First-principles data

| Compound | Space group | Case | Theory | Remark | net μ_spin per cell [Bohr magnetons] | Maximum site-projected spin moment [Bohr magnetons] |
|---|---|---|---|---|---|---|
| ordered Ge0.5Si2.5N4 | I-4, #82 | neutral V_Si (site 1 of 2), 56-site supercell | LDA | - | 4 | 0.413 |
| CdMnTe2 | Cmmm, #65 | I_Te (next to 4 Cd and 2 Mn), sublattice concentration 1/16 | GGA-PBE | doubtful | 0.002 | 4.323 |
| Bi4Sb2Te9 | - | Ti_Sb in a sheet, sublattice concentration 1/4 | GGA-PBEsol | - | 0.999 | 0.701 |
| NaH3SO5 | Cc | N substituting for O (site 5 of 5), 10% N | WC | - | 1 | 0.826 |